NiLuP (P6₃/mmc), DFT-r2SCAN optimised crystal structure by PBEsol + Boltzmann transport with a constant mean free path (remark: not checked against measurements) → orbital MR (B ⊥ I, Bλ = 100 T nm, three-axis average) 0.46 %, orbital MR (B ⊥ I, Bλ = 1000 T nm, three-axis average) 13 %, longitudinal orbital magnetoresistance Δρ/ρ at Bℓ = 100 T nm, averaged over three axes 0.13 %, longitudinal orbital magnetoresistance Δρ/ρ at Bℓ = 1000 T nm, averaged over three axes 3.9 %